According to optB88-vdW//rev-vdW-DF2, HCOO on CH3-precovered Ru(0001) (5.9 CH3/nm²) (lateral cell area: 1.02 nm²) (remark: the same calculation in rev-vdW-DF2 missed its lab check on clean surfaces) has a formation energy (against H2O(g), CH4(g) and H2(g)) of 0.22 eV and a change in adsorption energy from the clean surface (positive if weaker) of -0.32 eV.

According to rev-vdW-DF2, CH2CH2OH on the methylcyclopentadienyl-modified Rh(111) slab (initial MeCp surface density 1.9 per nm²) (lateral cell area: 1.57 nm²) (remark: this method missed its lab check on clean surfaces) has a formation energy (against CH4(g), H2O(g) and H2(g)) of 1.54 eV.